First-principles data

tantalum vanadium boride (Ta3V2B6) (space group Cmmm, #65); r²SCAN; electric field gradient Vzz at V: 1.06 ×10²¹ V/m²; asymmetry parameter of the electric field gradient at V: 0.98; unsigned quadrupole coupling constant (QCC) of V: 1.34 MHz; highest-frequency V NQR line: 0.257 MHz
intermetallic Sr3Pd2Ga9 (space group Immm, #71); r²SCAN; electric field gradient Vzz at Pd: 3.02 ×10²¹ V/m²; asymmetry parameter of the electric field gradient at Pd: 0.57; unsigned quadrupole coupling constant (QCC) of Pd: 48.1 MHz; highest-frequency Pd NQR line: 13.7 MHz
intermetallic HfTa3Ni2 (space group Fmm2, #42); r²SCAN; electric field gradient Vzz at Hf: -13.1 ×10²¹ V/m²; asymmetry parameter of the electric field gradient at Hf: 0.96; unsigned quadrupole coupling constant (QCC) of Hf: 1070 MHz; highest-frequency Hf NQR line: 207 MHz; electric field gradient Vzz at Ni: 2.84 ×10²¹ V/m²; asymmetry parameter of the electric field gradient at Ni: 0.44
Zr4Co3Ru (space group Pmmm); r²SCAN; electric field gradient Vzz at Ru: -1.50 ×10²¹ V/m²; asymmetry parameter of the electric field gradient at Ru: 0.43; unsigned quadrupole coupling constant (QCC) of Ru: 16.7 MHz; highest-frequency Ru NQR line: 4.85 MHz
BaGeTe3 (space group C2/m); r2SCAN+rVV10; electric field gradient Vzz at Ba: 7.30 ×10²¹ V/m²; asymmetry parameter of the electric field gradient at Ba: 0.04; unsigned quadrupole coupling constant (QCC) of Ba: 41.6 MHz; highest-frequency Ba NQR line: 20.8 MHz; electric field gradient Vzz at Ge: -4.08 ×10²¹ V/m²; asymmetry parameter of the electric field gradient at Ge: 0.93
intermetallic Sr2PdAu3Bi4 (space group P-4m2, #115); r2SCAN+rVV10; electric field gradient Vzz at Sr: -0.76 ×10²¹ V/m²; asymmetry parameter of the electric field gradient at Sr: 0.42; unsigned quadrupole coupling constant (QCC) of Sr: 5.62 MHz; highest-frequency Sr NQR line: 0.923 MHz; electric field gradient Vzz at Pd: -0.85 ×10²¹ V/m²; asymmetry parameter of the electric field gradient at Pd: 0.00
MnRhSe4 (space group P2/m); r2SCAN+rVV10; electric field gradient Vzz at Mn: -1.20 ×10²¹ V/m²; asymmetry parameter of the electric field gradient at Mn: 0.97; unsigned quadrupole coupling constant (QCC) of Mn: 9.60 MHz; highest-frequency Mn NQR line: 2.55 MHz; electric field gradient Vzz at Rh: -3.10 ×10²¹ V/m²; asymmetry parameter of the electric field gradient at Rh: 0.37
BP3N6 (space group P2_1/c, #14); r²SCAN; electric field gradient Vzz at B: -0.25 ×10²¹ V/m²; asymmetry parameter of the electric field gradient at B: 0.31; unsigned quadrupole coupling constant (QCC) of B: 0.242 MHz; highest-frequency B NQR line: 0.123 MHz